DFT results

We ran DD-r²SCANH with spin-orbit coupling on Zn3BeTe4 in P-43m and found that its calculated bandgap is 2.74 eV.
We ran HSE06 on Ca3Al2O6 in I4/mmm and found that its calculated bandgap is 4.25 eV.